{"compound": "TiSi2", "space_group": "Cmcm", "system": "P in an interstitial position (P_{i}), minimum-energy configuration, P uptake from P2 gas", "method": "PBEsol on rescaled r²SCAN geometries", "remark": "not checked against measurements; the lowest interstitial has a host atom off its site, which may take a high barrier to reach; in the undisturbed crystal it would dissolve less, bind to vacancies more strongly and perhaps move faster", "solution energy (without zero-point energy) [eV]": 3.20, "solution energy (with zero-point energy from r2SCAN) [eV]": 3.23}